Computed values

Tl₂AsF₅ [Cmcm, no. 63] by r2SCAN+rVV10 -> effective mass of electrons along the crystallographic c axis 0.41 m₀, me*[100] 0.66 m₀, me* along b 1.6 m₀